| Formula | Space group | Functional | Atomic volume [Å³ per atom] |
|---|---|---|---|
| SrCaCd2 | Fm-3m | PET-MAD-S 1.6 (machine-learned potential) | 30.3 |